Simulation summary

r²SCAN predicts that an Al–P defect pair (AlSi–PSi) in zircon (ZrSiO4) (charge 0, Cs symmetry, atom: the defect's P, with 4 O as neighbours) has a maximum eigenvalue of the atom's 3×3 on-site Hessian block (all other atoms frozen) of 73.9 eV/Å², a middle eigenvalue of the on-site force-constant matrix with all other atoms held fixed of 57.7 eV/Å² and a self-force constant along the softest principal axis with the rest of the lattice frozen of 55.9 eV/Å².
r²SCAN+rVV10 gives the reaction BH2* + H* → BH* + H2(g) (elimination from an adsorbed fragment; the group's H leaves with the other site's H) at two neighbouring atoms of a step's edge (Si-BH2 and Si-H) on otherwise H-passivated Si(001)-2×1 surface with non-rebonded SB steps (4.73 nm² slab cell) a ZPE correction to the barrier of -0.12 eV.
optB88-vdW//rev-vdW-DF2 predicts that the reaction MoO2Br2(g) + 3/2 Si2Cl6(g) + 13/2 H2(g) → MoSi2(s) + SiBr2(g) + 9 HCl(g) + 2 H2O(g) (remark: this method missed its lab check, putting depositions too far uphill) has a ΔE_elec of reaction of 6.70 eV, a reaction free energy at 200 °C with each gas at 1 bar of 4.62 eV, a reaction free energy at 300 °C with each gas at 1 bar of 4.13 eV and a reaction free energy at 400 °C with each gas at 1 bar of 3.65 eV.
r²SCAN predicts that a N–Se defect pair (NS–SeS) in 2H-MoS2 (2H polytype, at the measured lattice, charge 0, C1 symmetry, local vibrational mode: the 4th highest of 4, mostly of atoms other than the defect's N, in a phonon gap) (remark: its lab check passed, but had no case like this) has a harmonic vibrational frequency of 253 cm-1.
binary-encounter-Bethe (BEB) theory on G0W0 levels//ωB97X-D3(BJ) predicts that gaseous MoF3 (name: molybdenum trifluoride) (remark: not checked against measurements) has a total ionization cross section at an incident electron energy of 70 eV of 7.93 Å², a total ionization cross section at an incident electron energy of 100 eV of 8.33 Å², a total ionization cross section at an incident electron energy of 200 eV of 7.46 Å², a total ionization cross section at an incident electron energy of 500 eV of 4.85 Å² and a total ionization cross section at an incident electron energy of 1000 eV of 3.07 Å².
r²SCAN+rVV10//rev-vdW-DF2 predicts that the reaction Ir(hfac)(CO)2* → Ir(CO)2* + hfac* on Ir(111) precovered with 1.2 hfac per nm² (1.61 nm² cell, hfac: hexafluoroacetylacetonate) (remark: the same calculation in rev-vdW-DF2 missed its lab check on clean surfaces' barriers; the barrier may be too high, as the path starts above the reactants' lowest state; DFT didn't follow the whole path; the clean surface's value is doubtful; it binds differently on the clean surface) has a transition-state destabilisation relative to the clean surface, both energies referenced to the gas (positive = less stable) of 0.31 eV.
r²SCAN+rVV10 predicts that antipolar Pbca-HfO2 with 6.25% of the host cations replaced by holmium and 1.56% of the oxygen sites left vacant to compensate (zero pressure, one Hf30Ho2O63 SQS) has a Ho effective coordination number of 6.9, a mean bond length around Ho of 2.283 Å, a Hf effective coordination number of 6.7, a mean bond length around Hf of 2.127 Å, an O effective coordination number of 3.4 and a mean bond length around O of 2.132 Å.
HSE06 on r²SCAN+rVV10 geometries predicts that a bilayer of GaSe-type GaInSe2 (Se-Ga-In-Se from the bottom) on SnSe2 in AbC BccB stacking (stacking listed bottom to top, anions in uppercase, layers strained to a common in-plane lattice constant) (remark: not checked against measurements) has a VBM energy at 0.25 of the way from Γ to K, with the vacuum level above the slab set to zero of -6.482 eV, a projected weight of the highest-energy valence band state on layer 1 from the bottom of 14 %, a projected weight of the highest-energy valence band state on layer 2 from the bottom of 86 %, a vacuum-aligned CBM at M (top-side vacuum reference) of -5.362 eV, a wavefunction weight on layer 1 from the bottom at the conduction band edge E_c of 97 % and a wavefunction weight on layer 2 from the bottom at the conduction band edge E_c of 3 %.
r²SCAN ΔSCF on r²SCAN+rVV10 geometries predicts that a C atom (in C12H15HfO; bonded to 3 H and C; one of 2 alike) of the adsorbed product of the step O-Hf(MeCp)2(OMe)* + H2O → O-Hf(MeCp)2(OH)* + MeOH (earlier: Hf(MeCp)2Me(OMe) binds at O-H and loses Me as CH4) on monoclinic HfO2(-111) hydroxylated to 2.3 bridged and 2.3 terminal OH groups/nm² (areal coverage of 0.76 per square nanometer) (remark: not checked against measurements; the product may have lower forms) has a core-level C 1s binding-energy shift (relative to C bonded to 3 H and C in gaseous Hf(MeCp)2Me(OMe)) of -0.16 eV.
r²SCAN predicts that an O atom (bonded to 2 Ga and 1 Zn; to 2 Ga and 2 Zn without the defect; 3.09 Å from the defect) at interstitial H (charge -1; as H on metal; nearest metals Zn at 1.6 Å, Zn at 1.8 Å, Ga at 2.5 Å, Zn at 3.1 Å and Zn at 3.3 Å) in a-InGaZnO (In:Ga:Zn = 1:3:6) (remark: such values missed their lab check; a learned potential made the glass; usually not the lowest form at this charge) has an oxygen-17 quadrupolar coupling C_Q of -3.03 MHz and an asymmetry parameter η of the electric field gradient tensor of 0.86.
r²SCAN predicts that chromium on a hafnium site at an I2-type (0001) stacking fault in Hf (space group P6_3/mmc, no. 194) has a magnetic moment of Cr at the site nearest the fault plane of 3.65 μB and a μ(Cr) far from the fault of 3.57 μB.
r²SCAN on HSE06 geometries gives Nb on Al's site in α-Al2O3 (space group R-3c) (charge 0, spin 1, about C3 symmetry, nucleus: Al with 6 O at 1.84 to 2.01 Å, 2.78 Å from the atom with the most spin) (remark: the isotropic part lacks core polarization) an isotropic hyperfine parameter a for ²⁷Al of -1.22 MHz and a ²⁷Al dipolar hyperfine coupling b (A_∥ = a_iso + 2b) of 0.58 MHz.
HSE06 gives a Zn–Zn defect pair (ZnGa–ZnGa) in β-Ga2O3 (space group C2/m, no. 12) (charge -1, spin 1/2, on the Ga site with 4 O at a mean 1.84 Å and the Ga site with 4 O at a mean 1.84 Å, about Cs symmetry, nucleus: Zn with 4 O at 1.89 to 1.99 Å, part of the defect, 1.99 Å from the atom with the most spin, mean of 2 alike) (remark: the isotropic part lacks core polarization) an isotropic hyperfine coupling constant of ⁶⁷Zn of -13.5 MHz and a ⁶⁷Zn dipolar hyperfine coupling T (A∥ = a_iso + 2T) of -1.61 MHz.
r²SCAN gives an excess nitrogen atom in a-Mo2C (in one cell, at the highest saddle of the easiest endless path, with nearby atoms Mo 1.95, Mo 1.96, Mo 2.03, Mo 2.17 Å away) (remark: a learned potential made the glass; no mode is imaginary here, as the unstable one also moves the host) a vibration frequency of the softest of the three nitrogen modes in a static host of 408 cm-1, a ν_2 of N (fixed host, ν_1 ≤ ν_2 ≤ ν_3) of 569 cm-1 and a highest of the three local vibrational mode (LVM) frequencies of N in the frozen host of 749 cm-1.
r²SCAN+rVV10 predicts that polar orthorhombic (Pca21) Hf0.5Zr0.5O2 with Sn on 6.25% of the cation sites ((111) film, +2% epitaxial strain, one Hf15Zr15Sn2O64 SQS supercell) (remark: not checked against measurements) has a theoretical energy band gap (counting any defect levels) of 4.3 eV.
PBEsol gives diffusion of the Mo self-interstitial along the coincidence interface of tetragonal MoSi2(110) with Ta-terminated WC-type TaN(0001) (surface cell ratio 4:9, misorientation 0.1°, ε1 = 2.8% and ε2 = 2.5% in TaN) (remark: the same calculation in r2SCAN missed its lab check; an idealized interface; may depend on the cell's width; the defect's lowest form includes an antisite, and might come apart; a path might leave an antisite behind) a migration barrier along [-111] of 2.50 eV, an E_m (in-plane, ⊥ [-111]) of 2.67 eV, a lowest-direction migration energy relative to bulk of 1.27 eV and a migration barrier in the easiest direction minus the bulk's, plus the segregation energy of -2.27 eV.